DFT results

compound & system & method & remark & result \\
\hline
indium gallium oxide (amorphous, 3 In per 1 Ga) & O atom (bonded to 4 In at 2.09 to 2.39 Å), quenched, defect-free, sample ID 1 & r2SCAN & such values missed their lab check; a learned potential made the glass & ¹⁷O quadrupole coupling constant (C_Q) 3.03 MHz; asymmetry parameter η of the electric field gradient tensor 0.48 \\
underdense amorphous InGaZnO4 of density 4.75 g/cm³ & O atom (bonded to 2 In and 1 Zn; 2.55 Å from the defect) at interstitial H (charge -1; as a hydroxyl; nearest metals Zn at 2.4 Å, In at 2.7 Å, In at 2.8 Å, Zn at 2.9 Å and In at 2.9 Å) & HSE06 on r2SCAN geometries & such values missed their lab check; a learned potential made the glass; metals trap two of the electrons, and in HSE06 such forms are almost never as stable as charge +1; includes a lasting rearrangement of the glass & ¹⁷O quadrupole coupling constant (C_Q) 5.72 MHz \\
In-Ga-Zn oxide (amorphous, 4:1:1 metal atomic ratio) & O atom (bonded to 4 In at 2.15 to 2.55 Å), quenched, defect-free, sample ID 3 & r2SCAN with semicore states & such values missed their lab check; a learned potential made the glass; the sign means little, as η is near 1 & ¹⁷O quadrupole coupling constant (C_Q) 1.64 MHz \\
indium zinc oxide (amorphous, 2 In per 1 Zn) & O atom (bonded to 3 In; 2.59 Å from the defect) at an O vacancy (charge +2; the missing O was bonded to 3 In; nearest metals In at 2.1 Å, In at 2.6 Å, In at 3.4 Å, In at 3.5 Å and In at 3.5 Å) & r2SCAN & such values missed their lab check; a learned potential made the glass & ¹⁷O quadrupole coupling constant (C_Q) 5.61 MHz; asymmetry parameter η of the electric field gradient tensor 0.84 \\
amorphous form of In2O3 & O atom (bonded to 3 In; 3.18 Å from the defect) at an O vacancy holding two H (charge +2; as one H on metal and a hydroxyl; the missing O was bonded to 4 In; nearest metals In at 2.0 Å, In at 2.1 Å, In at 2.7 Å, In at 2.8 Å and In at 3.8 Å) & LAK on r2SCAN geometries & such values missed their lab check; a learned potential made the glass & ¹⁷O quadrupole coupling constant (C_Q) 4.82 MHz \\
In-Ga-Zn oxide (amorphous, 5:1:3 metal atomic ratio) & O atom (bonded to 3 In and 1 Zn at 1.98 to 2.39 Å), quenched, defect-free, sample ID 2 & r2SCAN with semicore states & such values missed their lab check; a learned potential made the glass & ¹⁷O quadrupole coupling constant (C_Q) 2.98 MHz \\
In-Ga-Zn oxide (amorphous, 2:1:1 metal atomic ratio) & O atom (bonded to 3 In and 1 Ga; 3.58 Å from the defect) at interstitial H (charge -1; as a hydroxyl; nearest metals In at 2.7 Å, In at 2.8 Å, In at 2.9 Å, Ga at 2.9 Å and Ga at 2.9 Å) & r2SCAN & such values missed their lab check; a learned potential made the glass; metals trap two of the electrons, and in HSE06 such forms are almost never as stable as charge +1; includes a lasting rearrangement of the glass & ¹⁷O quadrupole coupling constant (C_Q) 1.96 MHz; asymmetry parameter η of the electric field gradient tensor 0.27 \\
In-Ga-Zn oxide (amorphous, 1:1:4 metal atomic ratio) & O atom (neighbours Ga at 1.81 Å (which has 4 O), Zn at 1.94 Å (4 O), Ga at 1.98 Å (4 O); 2.94 Å from the defect) at an O vacancy (charge 0; the missing O was bonded to 1 In, 1 Ga and 2 Zn; nearest metals Ga at 1.6 Å, Zn at 1.7 Å, In at 2.4 Å, Zn at 2.6 Å and Zn at 3.3 Å) & HSE06 on r2SCAN geometries & such values missed their lab check; a learned potential made the glass & ¹⁷O quadrupole coupling constant (C_Q) 5.03 MHz; asymmetry parameter η of the electric field gradient tensor 0.34 \\
indium zinc oxide (amorphous, 1 In per 3 Zn) & O atom (bonded to 1 In and 3 Zn at 1.93 to 2.26 Å), quenched, defect-free, sample ID 3 & LAK on r2SCAN geometries & such values missed their lab check; a learned potential made the glass & ¹⁷O quadrupole coupling constant (C_Q) -2.05 MHz \\
In-Ga-Zn oxide (amorphous, 10:1:1 metal atomic ratio) & O atom (bonded to 3 In; 3.72 Å from the defect) at an O vacancy (charge +2; the missing O was bonded to 3 In; nearest metals In at 1.7 Å, In at 2.3 Å, In at 2.4 Å, In at 3.1 Å and In at 3.3 Å) & LAK on r2SCAN geometries & such values missed their lab check; a learned potential made the glass; includes a lasting rearrangement of the glass & ¹⁷O quadrupole coupling constant (C_Q) 4.89 MHz \\
In-Ga-Zn oxide (amorphous, 3:2:1 metal atomic ratio) & O atom (bonded to 2 In and 2 Ga at 1.90 to 2.41 Å), quenched, defect-free, sample ID 1 & LAK on r2SCAN geometries & such values missed their lab check; a learned potential made the glass & ¹⁷O quadrupole coupling constant (C_Q) 3.46 MHz \\
amorphous In-Zn oxide (In:Zn = 1:1) & O atom (bonded to 2 In and 2 Zn; 3.15 Å from the defect) at an O vacancy holding two H (charge +2; as one H on metal and a hydroxyl; the missing O was bonded to 4 In; nearest metals In at 2.0 Å, In at 2.1 Å, In at 2.4 Å, In at 2.6 Å and In at 3.5 Å) & r2SCAN & such values missed their lab check; a learned potential made the glass; the sign means little, as η is near 1 & ¹⁷O quadrupole coupling constant (C_Q) -1.49 MHz; asymmetry parameter η of the electric field gradient tensor 0.92 \\
In-Ga-Zn oxide (amorphous, 5:1:6 metal atomic ratio) & O atom (bonded to 3 In and 1 Zn; to 2 In and 2 Zn without the defect; 3.80 Å from the defect) at interstitial H (charge -1; as a hydroxyl; nearest metals Zn at 2.4 Å, In at 2.6 Å, In at 2.8 Å, In at 2.9 Å and In at 3.1 Å) & r2SCAN & such values missed their lab check; a learned potential made the glass; metals trap two of the electrons, and in HSE06 such forms are almost never as stable as charge +1; includes a lasting rearrangement of the glass & ¹⁷O quadrupole coupling constant (C_Q) 3.41 MHz; asymmetry parameter η of the electric field gradient tensor 0.39 \\
amorphous In-Ga-Zn oxide (In:Ga:Zn = 3:1:2) & O atom (bonded to 1 In, 1 Ga and 2 Zn at 2.00 to 2.16 Å), defect-free, quenched sample 1 & r2SCAN with semicore states & such values missed their lab check; a learned potential made the glass & ¹⁷O quadrupole coupling constant (C_Q) -2.54 MHz \\
amorphous In-Ga-Zn oxide (In:Ga:Zn = 3:1:1) & O atom (bonded to 1 In and 2 Ga; 2.23 Å from the defect) at an O vacancy (charge +2; the missing O was bonded to 3 In and 1 Ga; nearest metals Ga at 2.1 Å, In at 2.5 Å, In at 2.5 Å, In at 2.7 Å and In at 3.3 Å) & HSE06 on r2SCAN geometries & such values missed their lab check; a learned potential made the glass & ¹⁷O quadrupole coupling constant (C_Q) 6.19 MHz \\
In-Ga-Zn oxide (amorphous, 1:3:6 metal atomic ratio) & O atom (bonded to 1 In, 1 Ga and 2 Zn at 1.88 to 2.25 Å), quenched, defect-free, sample ID 3 & r2SCAN with semicore states & such values missed their lab check; a learned potential made the glass & ¹⁷O quadrupole coupling constant (C_Q) -2.88 MHz \\
amorphous In-Ga-Zn oxide (In:Ga:Zn = 2:2:1) & O atom (bonded to 3 In and 1 Zn; 2.71 Å from the defect) at interstitial H (charge -1; as H on metal; nearest metals In at 1.9 Å, In at 2.0 Å, In at 2.2 Å, Zn at 2.9 Å and Ga at 3.2 Å) & r2SCAN & such values missed their lab check; a learned potential made the glass; usually not the lowest form at this charge & ¹⁷O quadrupole coupling constant (C_Q) -2.46 MHz; asymmetry parameter η of the electric field gradient tensor 0.56 \\
gallium zinc oxide (amorphous, 5 Ga per 1 Zn) & O atom (bonded to 2 Ga and 1 Zn; 2.80 Å from the defect) at interstitial H (charge +1; as a hydroxyl; nearest metals Ga at 2.5 Å, Ga at 2.5 Å, Zn at 2.6 Å, Zn at 2.9 Å and Ga at 3.1 Å) & r2SCAN & such values missed their lab check; a learned potential made the glass & ¹⁷O quadrupole coupling constant (C_Q) 5.35 MHz; asymmetry parameter η of the electric field gradient tensor 0.82 \\
amorphous In-Ga oxide (In:Ga = 1:1) & O atom (bonded to 1 In and 2 Ga at 1.88 to 2.18 Å), defect-free, quenched sample 2 & r2SCAN with semicore states & such values missed their lab check; a learned potential made the glass & ¹⁷O quadrupole coupling constant (C_Q) 4.58 MHz \\
In-Ga-Zn oxide (amorphous, 4:2:3 metal atomic ratio) & O atom (bonded to 2 In and 2 Zn; 3.59 Å from the defect) at an O vacancy holding one H (charge -1; as H on metal; the missing O was bonded to 2 In and 2 Ga; nearest metals In at 1.5 Å, Zn at 1.7 Å, In at 2.3 Å, Ga at 2.8 Å and Ga at 3.7 Å) & r2SCAN & such values missed their lab check; a learned potential made the glass; metals trap two of the electrons, and in HSE06 such forms are almost never as stable as charge +1 & ¹⁷O quadrupole coupling constant (C_Q) -2.23 MHz; asymmetry parameter η of the electric field gradient tensor 0.25 \\
In-Ga-Zn oxide (amorphous, 1:1:2 metal atomic ratio) & O atom (bonded to 4 Zn; 2.70 Å from the defect) at interstitial H (charge -1; as H on metal; nearest metals Zn at 1.7 Å, In at 2.1 Å, Zn at 2.3 Å, Ga at 2.6 Å and In at 3.2 Å) & LAK on r2SCAN geometries & such values missed their lab check; a learned potential made the glass; usually not the lowest form at this charge & ¹⁷O quadrupole coupling constant (C_Q) -2.21 MHz \\
In-Ga-Zn oxide (amorphous, 1:4:1 metal atomic ratio) & O atom (bonded to 1 In and 2 Ga at 1.87 to 2.18 Å), quenched, defect-free, sample ID 1 & r2SCAN with semicore states & such values missed their lab check; a learned potential made the glass & ¹⁷O quadrupole coupling constant (C_Q) 5.91 MHz \\
indium gallium oxide (amorphous, 1 In per 2 Ga) & O atom (bonded to 1 In and 2 Ga; 3.34 Å from the defect) at interstitial H (charge +1; as a hydroxyl; nearest metals Ga at 2.4 Å, Ga at 2.5 Å, In at 2.6 Å, In at 2.9 Å and In at 3.1 Å) & LAK on r2SCAN geometries & such values missed their lab check; a learned potential made the glass & ¹⁷O quadrupole coupling constant (C_Q) 4.52 MHz \\
gallium zinc oxide (amorphous, 1 Ga per 5 Zn) & O atom (bonded to 1 Ga and 2 Zn; to 4 Zn without the defect; 2.65 Å from the defect) at an O vacancy holding two H (charge 0; as two H on metals; the missing O was bonded to 2 Ga and 1 Zn; nearest metals Ga at 1.7 Å, Zn at 1.9 Å, Ga at 2.9 Å, Zn at 3.4 Å and Zn at 3.6 Å) & r2SCAN & such values missed their lab check; a learned potential made the glass; includes a lasting rearrangement of the glass & ¹⁷O quadrupole coupling constant (C_Q) 4.40 MHz; asymmetry parameter η of the electric field gradient tensor 0.69 \\